DFT results

Formula & Space group & Case & Functional & Remark & Result \\
\hline
Mo(110) (clean surface) & - & reaction Mo(CO)6 → Mo(CO)5* + CO* at a full inhibitor layer of pivalic acid (bound by tBuCOOH → C5H9O* + O* + ½ H2; 2.6 per nm²), in-plane cell area 1.54 nm², pressure of the gas 10 Pa & transition-state theory on optB88-vdW//r2SCAN+rVV10 & not checked against measurements; with estimated vibrations & log10(r$_{net}$ / s⁻¹) per site at 150 °C, competing reactions neglected -28.9; log10(r$_{net}$ / s⁻¹) per site at 250 °C, competing reactions neglected -24.1; log10(r$_{net}$ / s⁻¹) per site at 350 °C, competing reactions neglected -20.8 \\
diamond cubic elemental silicon & Fd$\bar{3}$m & copper diffusing interstitially, path: the lowest for long-range travel, charge +1 & HSE06 & the same calculation in r2SCAN missed its lab check & minimum eigenvalue of ΔP$_{ij}$ = P$_{ij}$(saddle) − ⟨P$_{ij}$(ground state)⟩, averaged over orientations, P being the elastic dipole tensor (positive for expansion) 1.5 eV; middle eigenvalue of ΔP = P$_{saddle}$ − ⟨P$_{ground}$ state⟩, with ⟨ ⟩ the average over orientations (positive for lattice expansion) 2.4 eV; highest principal value of the activation elastic dipole tensor (saddle point minus orientation-averaged ground state, positive for expansion) 2.4 eV \\
scandium-doped wurtzite AlN (27.1% of cation sites) & - & σ = 0, Al$_{35}$Sc$_{13}$N$_{48}$ SQS (one configuration), homogeneous P reversal, wurtzite → h-BN-like → inverted wurtzite & PBEsol & not checked against measurements & ferroelectric switching barrier 76.3 meV per formula unit; relative energy of the reversed state (initial state = 0, dopants not redistributed) 2.6 meV per formula unit \\
bare TiN(100) & - & inhibitor layer of trimethoxy(phenyl)silane (bound by SiPh(OMe)3 → SiC8H11O2* + CH3O*), 1.78 nm² cell & rev-vdW-DF2//r2SCAN+rVV10 & r2SCAN+rVV10 missed its lab check on layers' densities and losses; the full layer's count is a toss-up & incremental reaction energy per molecule from 0.6 to 1.1 molecules per nm² -1.78 eV; incremental reaction energy per molecule from 1.1 to 1.7 molecules per nm² -1.32 eV \\
one Mo atom on free-standing monolayer 1T-PtSe2 with two Se vacancies, one in each face and as close as they can be & - & - & RPBE on r2SCAN+rVV10 geometries & not checked against measurements; may not be converged; a trap on the path costs more to leave; leaving the opening costs more & E$_{b}$ for penetration through the sheet, from the landing site 0.08 eV \\
In/Nb co-substituted Pca2₁ HfO$_{2}$ (In on 3.12% of cation sites, Nb on 3.12% of cation sites) & - & zero external stress, one Hf$_{30}$InNbO$_{64}$ SQS supercell, one domain, index 1 for the long axis and 3 for the polar axis, pointing along P relative to fluorite & r2SCAN & not checked against measurements & C$_{11}$ 371 GPa; C$_{22}$ 411 GPa; C$_{33}$ 404 GPa; C$_{23}$ 132 GPa; C$_{13}$ 106 GPa; C$_{12}$ 141 GPa \\
near-interfacial O_i defect in an a-SiO$_{2}$/a-InGaZnO$_{4}$ stack & - & on the a-SiO$_{2}$ side, 1.6 Å from interface 2, bonds: 2 O at charge +2, 2 Si at charge -2 & HISS & one site in one model; one charge is only metastable; its depth differs with its charge; the same calculation in HSE06 missed its lab check & thermodynamic transition level ε(+2/+1) relative to the valence band maximum of amorphous InGaZnO$_{4}$ -0.40 eV \\
Si-terminated tetragonal WSi$_{2}$(112) with one W atom 1.2 Å below the surface replaced by P & - & P does not stay on-site when relaxed & BEEF-vdW on rescaled rev-vdW-DF2 geometries & the same calculation in rev-vdW-DF2 missed its lab check on pure metals & P-on-W defect formation energy E$_{f}$ (chemical potentials: gas-phase PH$_{3}$ − 3/2 H$_{2}$ for P, elemental solid for W) 1.67 eV; segregation energy ΔE$_{seg}$ referenced to a like site 5.1 Å beneath the surface (negative values favour this site) -2.21 eV \\